Simulation summary

| crystal | space group | functional | energy cost of moving an electron between two ions divided by the hopping broadening of its orbitals | correlation strength U/W of the frontier d bands from constrained RPA | constrained-RPA on-site interaction U for the frontier d manifold [eV] |
|---|---|---|---|---|---|
| Cu(IO3)2 | P21/m | constrained RPA (on PBEsol's bands without spin) | 9.43 | 5.92 | 1.8 |
| Cu3Mg(OH)6Cl2 | #164 | constrained RPA (on PBEsol's bands without spin) | 4.79 | 4.29 | 3.2 |
| CuCd2(PO4)2 | #2 | constrained RPA (on PBEsol's bands without spin) | 15.62 | 15.77 | 3.4 |
| copper hydroxide fluoride | #14 | constrained RPA (on PBEsol's bands without spin) | 2.80 | 2.96 | 2.9 |